DFT results

Cs₂K₃Cd₅P₅ (Amm2) / r²SCAN / density 4.02 g/cm³ / energy above competing phases 31 meV/atom / cohesive energy 2.19 eV/atom
PbGe2O6 (C2/m) / r²SCAN / magnetic moment 0.00 μB per atom
Ti₄SiTe₂ (I4/mcm) / GGA-PBE / density 6.02 g/cm³ / energy above competing phases 3 meV/atom / cohesive energy 5.08 eV/atom / states at Fermi level 0.69 per eV per atom
Ta2Ge (I4/mcm) / GGA-PBE / magnetic moment 0.00 μB per atom
Ru₂BeSi (Fm3̄m) / r²SCAN / density 8.63 g/cm³ / cohesive energy 5.83 eV/atom / states at Fermi level 0.63 per eV per atom
Re₂B (Fddd) / r²SCAN / formation energy -0.21 eV per atom
MnSeI (Pmmn) / r2SCAN+rVV10 / largest atomic moment 3.96 μB / magnetisation 0.56 T / size of the spin polarisation at Fermi level 100 % / lead of parallel spins over the best other order 11 meV per magnetic atom
ThCoCu₄ (Cmmm) / r²SCAN / magnetic moment 0.00 μB per atom
Na4SnO4 (P-1) / GGA-PBE / formation energy -1.52 eV per atom
Li₅Cr₈Mo₃O₁₉ (P1) / r2SCAN+U / density 5.01 g/cm³ / energy above competing phases 64 meV/atom
Ra₄SrUO₈ (C2) / r²SCAN / volume 20.2 Å³ per atom
Tl2CrO4 (P-3m1) / GGA-PBE / magnetic moment 0.00 μB per atom
NaNH₂ (I4̄) / r²SCAN / density 1.33 g/cm³ / energy above competing phases -81 meV/atom / cohesive energy 3.05 eV/atom; vs observed: NaNH2 (Fddd): density 1.39 g/cm³ (298 K)
CuNi₄O₅ (C2/m) / r2SCAN+rVV10 / formation energy -1.12 eV per atom
Sr₂TeI₂ (R3̄m) / r2SCAN+rVV10 / volume 41.9 Å³ per atom
Ni₄Mn₅F₁₈ (P321) / HSE / computed least direct gap 4.68 eV / density 4.33 g/cm³